Simulation summary

At the transition-state theory with Eckart tunneling on ωB97M-V//ωB97X-D3(BJ) level, the gas-phase formation of B(OH)3 and CH4 from B(CH3)(OH)2 and H2O by protonolysis (remark: this method missed its lab check on rates) shows a log10 P_rxn (per collision, T = 100 °C, high-pressure limit) of -24.8, a log10 P_rxn (per collision, T = 200 °C, high-pressure limit) of -20.6, a log10 P_rxn (per collision, T = 300 °C, high-pressure limit) of -17.8 and a log10 P_rxn (per collision, T = 400 °C, high-pressure limit) of -15.7.